Calculated properties

crystal & system & theory & minimum Ge-Ru distance between adsorbate Ge and surface Ru [angstrom] \\
\hline
GeH$_{4}$ on clean RuAl(110) & coverage 1.00 per nm², reacted: split into GeH2 (on Ru) and 2 × H (on Ru), 2 Ge-H bonds opened & vdW-DF2 & 2.57 \\